Computed values

Q: What does LAK give for Sn2PbTe3 [P6322] (remark: doubtful: the cell and its end members may not have kept one structure)?
A: The energy of mixing from PbTe and SnTe in the P63/mmc structure is 3.507 meV/atom.